First-principles data

Calculations on Ba3In2As2P2 (Cm) (+0.75% (001) biaxial strain) with SOGGA yield a cell volume per atom of 29.2 Å^3/atom.
Calculations on Be2Zn3S5 (R3m) (at 10 GPa) with r2SCAN yield a directionally averaged hole effective mass (harmonic mean) of 0.530 m_0.
Calculations on Ga2STe2 (Imm2) (+1.5% biaxial (100) strain at constant perpendicular cell length) with PBEsol (remark: doubtful) yield a CBM effective mass of 0.30 m_0.
With PBEsol, we obtain for PdTe (Fm-3m) (+1% (001) biaxial strain) (remark: without LO-TO splitting) a highest phonon wavenumber at q = 0 (without LO–TO splitting) of 152 cm^-1.
With GW (G₀W₀@HSE06), we obtain for CS2 (Pbcn) a calculated bandgap energy of 6.26 eV.
With PBEsol, we obtain for Co5GaC2 (Immm) (+1% biaxial (001) strain at constant perpendicular cell length) a density of electronic states g(E) within roughly 0.4 eV on either side of the Fermi level of 0.878 states/eV per atom, a largest on-site spin moment of 0.930 μ_B, a ΔE vs. the undeformed cell of 3.434 meV atom⁻¹ and a mean in-plane stress (negative in compression) of 5.598 GPa.
Calculations on Th3P4-type Sm3S4 with r2SCAN (remark: doubtful: it includes the strain energy of another functional's geometry) yield a formation energy of -2.39 eV per atom.
Calculations on Na4SeO5 (I4) with PBEsol yield a K0 of 40 GPa.
With OFR2, we obtain for Ti3Al7 (C2/m) (-3.6% biaxial (001) strain at constant perpendicular cell length) a calculated bandgap energy of 0.00 eV.
Calculations on MoMnIrGe (F-43m) with PBEsol (remark: doubtful; without LO-TO splitting) yield a highest phonon wavenumber at q = 0 (without LO–TO splitting) of 242 cm^-1.
Calculations on Sc3RuRh2Ga3 (P-62m) with SevenNet-l3i5 (machine-learned potential) yield a lowest zone-center optical phonon frequency (negative if imaginary) of 67.71 cm^-1.
Calculations on RuNiCu (Imm2) (under 5 GPa) with r2SCAN yield a longest Ni–X distance (X = first-shell neighbor) of 2.611 angstrom and a volumetric strain of -2.044 %.
Calculations on TaNb6MoC4 (P3m1) with r2SCAN yield a lattice constant a of 3.123 angstrom, a c of 19.70 angstrom, a D_calc of 8.806 g/cc and an avg. NN distance rNN of 2.181 angstrom.
Calculations on ScInAl2O6 (Cm) with HSE06 yield a calculated bandgap energy of 5.03 eV.
Calculations on Sb7AlN4P4 (P3m1) with LDA (remark: doubtful: it includes the strain energy of another functional's geometry) yield a formation energy of 0.26 eV per atom.
Calculations on Ta8CP3 (P422) with SevenNet-l3i5 (machine-learned potential) yield a formation energy of -0.53 eV per atom.